HfO2 (space group Pca21), vacancy of O, charge +1, spin 1/2, on the O site with 3 Hf at a mean 2.10 Å, about C1 symmetry, nucleus: Hf with 7 O at 2.04 to 2.26 Å, 6.47 Å from the atom with the most spin; DD-PBE0 on HSE06 geometries (remark: hardly checked against measurements for such a metal; the electron may be partly the host's own; the orbital term is left out, and may be large; the isotropic part lacks core polarization); A_iso(¹⁷⁷Hf): 15.7 MHz; axial hyperfine constant b of hafnium-177 with A∥ = a + 2b: 0.51 MHz